When N on O's site in amorphous In-Ga-Zn oxide (In:Ga:Zn = 4:2:3) (mean over sites) is calculated with r²SCAN (remark: a learned potential made the glass; not checked against measurements, and a related check on crystals missed), the (+1/−1) level relative to the valence band maximum is 0.54 eV.

When an Au_{Ti} center in anatase (TiO2) is calculated with DD-RSH-CAM (remark: spin-orbit coupling matters here, and is left out; less sure for a partly filled d or f shell; a charge may not be stable), the (+1/0) level relative to the valence band maximum is 2.31 eV, the (+1/0) level's depth below the conduction band minimum is 2.35 eV, the (0/−1) level relative to the valence band maximum is 2.42 eV, the (0/−1) level's depth below the conduction band minimum is 2.24 eV, the (−1/−2) level relative to the valence band maximum is 3.28 eV and the (−1/−2) level's depth below the conduction band minimum is 1.38 eV.

We ran r²SCAN on Re on Zr's site in monoclinic ZrO2 (space group P21/c) (net spin 1 μB at charge +2 and 2 μB at charge +1) (remark: this method missed its lab check) and found that its (+2/+1) level relative to the valence band maximum is 1.46 eV and its (+2/+1) level's depth below the conduction band minimum is 2.70 eV.

When W on Ti's site in tetragonal BaTiO3 (space group P4mm) is calculated with HSE06 (remark: the perfect host is probably unstable at 0 K; spin-orbit coupling matters here, and is left out; less sure for a partly filled d or f shell; the host's gap is unsure), the (+2/+1) level relative to the valence band maximum is 2.97 eV and the (+2/+1) level's depth below the conduction band minimum is 0.40 eV.

When a N_{O} center in cuprite (Cu2O) (in its lowest form at each charge) is calculated with HSE06 (remark: not checked against measurements), the (+1/0) level relative to the valence band maximum is 0.05 eV, the d(ET − EV)/dp, +1/0 level is -1 meV/GPa and the d[EC − ε(+1/0)]/dP is 25 meV/GPa.

We ran G0W0@r²SCAN + r²SCAN relaxation energies on a Bi-for-Al substitution in AlN (remark: spin-orbit coupling matters here, and is left out; the host's gap may be too narrow; not converged with the cell's size; not checked against measurements) and found that its (+1/0) level relative to the valence band maximum is 2.85 eV.

We ran dielectric-dependent range-separated hybrid r²SCAN on Ta on W's site in free-standing monolayer WSSe (Janus 2H) (remark: depends on the cell's size; a charge is only barely stable; such values missed their lab check) and found that its (+1/0) level relative to the valence band maximum is 0.10 eV, its (+1/0) level's depth below the conduction band minimum is 2.67 eV and its (+1/0) charge transition level relative to the vacuum level is -6.02 eV.

We ran HISS on a Ge_{i} center in Si (net spin 1 μB at charge +1 and 0 μB at charge 0, in a metastable form at charge 0) (remark: one charge is never the lowest (negative U); this method missed its lab check) and found that its (+1/0) level relative to the valence band maximum is 1.02 eV and its (+1/0) level's depth below the conduction band minimum is 0.40 eV.

We ran HSE06 on a Mo_{Ga} center in GaP (remark: less sure for a partly filled d or f shell) and found that its (+1/0) level relative to the valence band maximum is 0.89 eV, its (+1/0) level's depth below the conduction band minimum is 1.37 eV, its (0/−1) level relative to the valence band maximum is 1.44 eV and its (0/−1) level's depth below the conduction band minimum is 0.82 eV.

We ran HSE06 on r²SCAN geometries on an extra Pb atom in porous organosilicate dielectric (SiCOH) with 2 CH3 : 3 Si (mean over cells' lowest sites) (remark: not checked against measurements; the glass is a bond-switching model) and found that its (+2/+1) level relative to the valence band maximum is 2.30 eV and its (+1/0) level relative to the valence band maximum is 4.18 eV.

When a Co_{Si} center in tetragonal GeSi3 (space group P-4m2, #115) (an ordered alloy, on the 1c site with 4 Si neighbours at a mean 2.36 Å) is calculated with DD-RSH-CAM (remark: less sure for a partly filled d or f shell; this method missed its lab check), the (0/−1) level relative to the valence band maximum is 0.37 eV and the (0/−1) level's depth below the conduction band minimum is 0.53 eV.

We ran G0W0@r²SCAN + r²SCAN relaxation energies on a Mo_{i} center in monoclinic GaAl7N8 (space group Cm, #8) (an ordered alloy) (remark: a lower state may be missing; less sure for a partly filled d or f shell; the host's gap may be too narrow; not converged with the cell's size; not checked against measurements) and found that its (+1/0) level relative to the valence band maximum is 3.91 eV.